* Ga$_2$In$_3$N$_5$ (Cm), point defect $\mathrm{Pb_{In}}$ (site 1 of 3), site fraction 1/9: PET-OMat-S (machine-learned potential) substitution energy 1.8 eV
* LiF, point defect $\mathrm{O_{F}}$, site fraction 1/16: DFT (PBE) (remark: doubtful: it includes the strain energy of another functional's geometry) substitution energy 4.6 eV
* AlGaN$_2$ (Pmc2$_1$), point defect $\mathrm{Zn_{Al}}$, site fraction 1/8: PBE+D3 (remark: doubtful: it includes the strain energy of another functional's geometry) substitution energy 4.1 eV
* AlTlPAs (R3m), point defect $\mathrm{Sn_{Tl}}$ (next to 1 As and 3 P), site fraction 1/8: DFT-LDA (remark: doubtful: it includes the strain energy of another functional's geometry) substitution energy 0.0 eV
* Mo4S7Se (Pm), Re substituting for Mo (site 3 of 4), 1 in 8: MACE-MPA-0+D3(BJ) (machine-learned potential) substitution energy 1.2 eV
* Na6ZnSe4 (P63mc), P substituting for Se (7-fold site), 1 in 16: DFT (PBEsol) substitution energy 2.8 eV
* GeSi$_7$ (R3m), point defect $\mathrm{Al_{Ge}}$, site fraction 1/4: PET-OMat-S (machine-learned potential) substitution energy 0.7 eV
* SnGeSi$_6$ (P$\bar{4}$2m), point defect $\mathrm{Bi_{Sn}}$, site fraction 1/4: rev-vdW-DF2 (remark: doubtful: it includes the strain energy of another functional's geometry) substitution energy 1.1 eV
* Al$_2$CoRu (Fm$\bar{3}$m), point defect $\mathrm{Cu_{Ru}}$, site fraction 1/8: DFT (PBE) (remark: doubtful) substitution energy 0.6 eV
* GaLi$_2$PTe (P4/mmm), point defect $\mathrm{Se_{P}}$, site fraction 1/5: DFT (PBEsol) (remark: doubtful) substitution energy -0.8 eV
* CuLaOSe (P4/nmm), point defect $\mathrm{Ti_{La}}$, site fraction 1/8: SevenNet-l3i5 (machine-learned potential) substitution energy 2.5 eV
* HfZrSi2O8 (I-4m2), In substituting for Si (site 2 of 2), 1 in 8: DFT-LDA (remark: doubtful: it includes the strain energy of another functional's geometry) substitution energy 8.5 eV